First-principles data

Ca2 Ga1 Ir1 O6 (space group No. 12)
functional: DFT (LDA)
remark: doubtful: the cells may be in different spin or electronic states, so their differences needn't come from the stated change
density of states within about 0.2 eV of the Fermi level: 0.715 states/eV per atom

Cu3 Sn1 (space group No. 194)
functional: DFT-r2SCAN
remark: doubtful
density of states within about 0.2 eV of the Fermi level: 0.280 states/eV per atom